Ta2Co3Ni3Al4 (I4/mmm) | LAK | calculated energy gap 0.0 eV